Calculated properties

Compound & Functional & Result \\
\hline
aluminum diffusion via Si⁰-Si³⁺-O in Si(110)/SiO2 interface model E (entry 2, d(Si-Si) = 2.30 Å, ∠Si-O-Si = 121°) with a net charge of +1 & PET-MAD (a learned potential) & defect formation energy relative to the atom in c-Si and an equally charged host 0.683 eV; E_final − E_initial for the jump 1.48 eV \\
Si hopping along Si³⁺-Si³⁺-O at a Si(001)/SiO2 interface, model B (entry 2: Si-Si 2.26 Å, Si-O-Si 125°) with charge +1 & r2SCAN (CP2K, on a learned potential's structure) & defect formation energy relative to the atom in c-Si and an equally charged host 4.18 eV; energy barrier for the hop 0 eV \\
single Xe atom moving along the O–Si⁴⁺–O linkage around site no. 16 (θ(Si–O–Si) = 143°, 152°) at the model B Si(001)–SiO2 interface with +2.0% applied strain and a total charge of +1 & PET-MAD (a learned potential) & defect formation energy relative to the atom in c-Si and an equally charged host -7.43 eV; energy barrier for the hop 2.20 eV \\
Be hopping along Si¹⁺-O-Si⁴⁺ at a Si(110)/SiO2 interface, model C (across 10: Si-O-Si 135°) at +3.0% strain with charge +1 & HSE & defect formation energy relative to the atom in c-Si and an equally charged host -1.85 eV; energy barrier for the hop 1.17 eV \\
interfacial Li hop in Si(001)/SiO2 (model B, O-Si⁴⁺-O route around site 30, ∠Si-O-Si 153°/157°, q = +1) & HSE & defect formation energy relative to the atom in c-Si and an equally charged host -2.53 eV; E_final − E_initial for the jump -0.145 eV; energy barrier for the hop 0.294 eV \\
K jump across site 8 along the 133° Si3+–O–Si4+ linkage in model A of the (111) Si/SiO2 interface with -2.4% applied strain and a net charge of +1 & PET-MAD (a learned potential) & defect formation energy relative to the atom in c-Si and an equally charged host -4.59 eV; energy barrier for the hop 0.0819 eV \\
Ga hopping along O-Al(for Si⁴⁺)-O at a rough Si(001)/SiO2 interface (around 19: Si-O-Si 142° and 132°) with charge -1 & PET-MAD (a learned potential) & defect formation energy relative to the atom in c-Si and an equally charged host -0.263 eV; energy barrier for the hop 0.445 eV \\
S migration in the +1 charge state along the Si⁰-Si²⁺-O path at the Si(001)/SiO2 interface under +1.0% strain (model B, entry 33, Si-Si bond length 2.37 Å, Si-O-Si bond angle 143°) & PET-MAD (a learned potential) & defect formation energy relative to the atom in c-Si and an equally charged host -0.685 eV; E_final − E_initial for the jump 1.78 eV \\
O hopping along Si⁰-Si²⁺-NH(for O) at a Si(001)/SiO2 interface, model B (entry 9: Si-Si 2.33 Å, Si-O-Si 137°) at +2.0% strain with charge +1 & PET-MAD (a learned potential) & defect formation energy relative to the atom in c-Si and an equally charged host -0.926 eV; E_final − E_initial for the jump 3.97 eV \\
oxygen diffusion along O–Si⁴⁺–O around site 16 in model B of the Si(001)/SiO2 interface (Si–O–Si bond angles of 143° and 152°) at an applied strain of +2.0% and a net charge of +1 & PET-MAD (a learned potential) & defect formation energy relative to the atom in c-Si and an equally charged host 4.32 eV; E_final − E_initial for the jump 0.217 eV \\
H jump along Si(0)-Si(II)-O in model B of the Si(001)–SiO2 interface with a net charge of +1 (entry no. 20, Si-Si distance 2.36 Å, Si-O-Si angle 142°) & r2SCAN (VASP, on a learned potential's structure) & defect formation energy relative to the atom in c-Si and an equally charged host -1.17 eV; E_final − E_initial for the jump 0.247 eV; energy barrier for the hop 1.67 eV \\